DFT results

wurtzite AlN (P63mc), Li on Al's site next to a vacancy of N, charge +2, spin 1/2, about Cs symmetry, nucleus: Li with 3 N at 1.86 to 2.20 Å, part of the defect, 2.2 Å from the atom with the most spin; HSE; ⁷Li A-tensor eigenvalue with the smallest absolute value: -4.69 MHz; A(⁷Li) principal value (middle in magnitude): -14.7 MHz; ⁷Li A-tensor eigenvalue with the largest absolute value: -15.7 MHz